DFT results

* KAgSe(100) surface in #129, 17.8 Å thick film: r2SCAN+D3(BJ)-ATM EA 2.8 eV